chlorine-passivated α-Al2O3(0001), 5.1 terminal Cl + 5.1 bridging OH per nm², Si atom (in C4H13N2Si; bonded to H and 2 N, and to O of the surface) of the adsorbed product of the step O-H* + SiH(NMe2)3 → O-SiH(NMe2)2* + HNMe2, coverage 0.73 per nm²; r2SCAN+rVV10 (remark: the product may have lower forms); Si-H bond distance: 1.45 Å; shortest Si–N bond length: 1.68 Å; largest bond length d(Si–N): 1.85 Å; d(Si–O_surf): 1.68 Å; vertical offset Δz from the highest non-H atom of the pre-adsorption surface: -0.5 Å
pristine β-Ga2O3(010), Si atom (in Cl2HSi; bonded to H and 2 Cl, and to O of the surface) of reacted SiHCl3 (split into Cl2HSi (on Ga and O) and Cl (on Ga)), coverage 0.73 per nm²; r2SCAN+rVV10 (remark: the surface is metastable, as it has a lower form; other products may be lower); Si-H bond distance: 1.47 Å; shortest Si–Cl bond length: 2.03 Å; largest bond length d(Si–Cl): 2.11 Å; d(Si–O_surf): 1.61 Å; vertical offset Δz from the highest non-H atom of the pre-adsorption surface: 1.8 Å
bare β-Si3N4(0001), Si atom (bonded to H and 3 N, and to N of the surface) of intact adsorbed SiH(NMe2)3, coverage 0.67 per nm²; r2SCAN+rVV10 (remark: the surface is metastable, as it has a lower form; at best metastable, as a reacted form is lower); Si-H bond distance: 1.47 Å; shortest Si–N bond length: 1.74 Å; largest bond length d(Si–N): 1.91 Å; d(Si–N_surf): 2.22 Å; vertical offset Δz from the highest non-H atom of the pre-adsorption surface: 2.1 Å